Calculated properties

According to r2SCAN+rVV10, C14H38N4NiO10 in P-1, no. 2 has an elastic constant (C45) of 1.4 GPa, an elastic constant (C46) of 2.1 GPa and an elastic constant (C56) of 2.0 GPa.
According to r2SCAN, PdNb2O6 in C2/c has an elastic constant (C11) of 187 GPa, an elastic constant (C12) of 66.7 GPa, an elastic constant (C13) of 127 GPa, an elastic constant (C22) of 165 GPa, an elastic constant (C23) of 93.5 GPa and an elastic constant (C33) of 271 GPa.
According to r2SCAN+rVV10, CaLa2N in P-3m1, no. 164 has a unscreened plasma energy of free electrons of 2.31 eV, a lowest plasmon of 10.76 eV, a plasmonic quality −ε1/ε2 at 633 nm of 0.75, a sunlight absorbed by an opaque piece of 45 %, a daylight through a 10 nm film of 55 % and a width of hyperbolic range of 0.00 eV.
At the r2SCAN level, YRuSb in Pnma, no. 62 shows a volume of 21.1 Å³ per atom.
According to r2SCAN, CoTeSe in P213, no. 198 has an electrons per atom (filled shells, Se 4p) of 4.5 and a band centre from the Fermi level (filled shells, Se 4p) of -4.34 eV.
At the r2SCAN level, Sc2(SeO3)2(SeO4) in P21/c, no. 14 shows an electrons per atom (filled shells, Sc 3d) of 1.1, a band centre from the valence band top (filled shells, Sc 3d) of -3.05 eV, an electrons per atom (filled shells, Se 4p) of 1.8, a band centre from the valence band top (filled shells, Se 4p) of -4.85 eV, an electrons per atom (filled shells, O 2p) of 4.9 and a band centre from the valence band top (filled shells, O 2p) of -2.47 eV.
According to r2SCAN, IrAuZn in P4/nmm, no. 129 has an interband ε2 (0.5 eV) of 45, an interband ε2 (0.75 eV) of 33, an interband ε2 (1 eV) of 43, an interband ε2 (1.25 eV) of 31, an interband ε2 (1.5 eV) of 36 and an interband ε2 (2 eV) of 26.
According to r2SCAN+U, FeGa2(PO4)3 in C2 has an energy of formation of -2.33 eV per atom.